Computed values

Crystal, Symmetry, System, Method, ⁶⁹Ga quadrupolar coupling constant C_Q [MHz], Atomic spin population (Voronoi partitioning) [electrons]
wurtzite GaN, "P63mc, hexagonal", "defect pair of a beryllium dopant on a gallium site and a calcium dopant on a gallium site (Be_Ga–Ca_Ga), charge -1, spin 1/2, about C1 symmetry, nucleus: Ga with 4 N at 1.94 to 1.96 Å, 3.25 Å from the atom with the most spin", DD-PBE0 on HSE06 geometries, -8.57, -0.002